We ran DFT (r2SCAN) on HfZrV4Mo2C6 (Pm) (on the lattice of HfZrTa4Mo2C6) and found that its density of states within about 0.4 eV of the Fermi level is 0.617 states/eV per atom.